Compound; Space group; Theory; Remark; Energy of mixing from In3As2P and In3SbAs2 in the Cmc21 structure [meV/atom]
monoclinic In₆SbAs₄P; Cm; PBE0; doubtful: it includes the strain energy of another functional's geometry; 3.035